Calculated properties

At the DFT (PBEsol) level, NiAu2 (I4/mmm, No. 139) shows an atomic volume of 15 Å³/atom.